DFT results

Formula	Space group	Functional	Remark	K0 [GPa]
ordered Sc0.5Al0.5N	#26	DFT (PBEsol)	doubtful	130
Tl2MnSnCl6	#148	DFT (PBEsol)	not the ground state	28
Sr2Ag	#12	DFT (r2SCAN)	-	19
Co2CuAg4Al	#99	EAM (force field)	-	130
Li2HgBr4	#82	DFT (PBEsol)	-	12
ordered CdSe0.25S0.25Te0.5	#6	Stillinger-Weber (force field)	-	48
CoPtCu	P4mm	SevenNet-0 (machine-learned potential)	-	178
V2CoPd	#123	SevenNet-l3i5 (machine-learned potential)	-	194
ordered Mg0.5Hg0.25Zn0.25Te	#156	PET-MAD-S 1.6 (machine-learned potential)	-	38
GaAl3PSb3	R3m	PET-OMat-S (machine-learned potential)	-	52
RaMnSbF	#129	DFT (PBEsol)	not the ground state	44
Ti2NbWCo2	#139	DFT (PBEsol)	-	207
ordered IrBiTe0.5S0.5	#4	PET-OMAD-S (machine-learned potential)	-	127
Ni6SiGe	Fm-3m	MACE-MPA-0 (machine-learned potential)	-	198
InAu2Sb	#166	DFT (PBEsol)	-	86
Mg2AlGa3Te8	C2	MACE-MPA-0+D3(BJ) (machine-learned potential)	-	35
Ba3Al2Bi4	#12	SevenNet-l3i5 (machine-learned potential)	-	30
NaLiTeF6	#149	WC	doubtful: the cell is unstable against strain in DFT	35
copper(II) oxide	#131	SevenNet-0 (machine-learned potential)	-	138
Bi2PoSe2	#160	vdW-DF-C09	-	47
Mg2CdSc3Ta3	#42	PET-OMat-S (machine-learned potential)	-	74
TiTa2NbMo4	#166	MACE-MPA-0 (machine-learned potential)	-	224
ZrPtSi	#186	DFT (PBEsol)	-	174
Sr3PdCu	#11	DFT (PBEsol)	-	25
U2SbN2	#139	SevenNet-l3i5 (machine-learned potential)	-	94
CsVAsPS7	#1	PET-OMat-S (machine-learned potential)	-	11
Ga8N3P3Sb2	Cm	MACE-MPA-0 (machine-learned potential)	-	42
Al2Ga4Te3S3	#8	PET-OMat-S+D3(BJ) (machine-learned potential)	-	26
Fe2Co5Pd5	#12	EAM (force field)	-	183
Mg2Ge3O8	#186	SevenNet-l3i5 (machine-learned potential)	-	146
Rb3TaS2Se2	#42	DFT (PBEsol)	-	16
W2MoSe2S2Te2	#8	PET-OMAD-S+D3(BJ) (machine-learned potential)	-	74